DFT results

Bi5GeS5 (No. 12) by DFT-r2SCAN => ΔHf -0.16 eV atom⁻¹
Fe4Mo3NbTi4 (No. 10), under 4 GPa pressure by DFT-r2SCAN => near-Fermi-level density of states (DOS, window half-width ≈ 0.4 eV) 0.945 states/eV per atom
C6H22Br4N2Sn (No. 2), under 2 GPa pressure by vdW-DF-cx => directionally averaged hole effective mass (harmonic mean) 2.194 m₀
In2Au5Ni (No. 25) by r2SCAN-L => near-Fermi-level density of states (DOS, window half-width ≈ 0.2 eV) 0.394 states/eV per atom
SnScIO6 (No. 149) by DFT-r2SCAN (remark: doubtful: two programs disagree under PBEsol) => median of the energy distribution of optical transitions 5.893 eV
ordered Mg0.8Zn0.2Se0.2Te0.8 (No. 160) by AM05 => computed smallest direct gap 1.723 eV
Cu4W3NbTi4 (No. 2) by MACE-MPA-0 (machine-learned potential) => K0 177 GPa
Ga4Ir3Fe (No. 229) by DFT-PBEsol => mean atomic volume 13.3 A^3/atom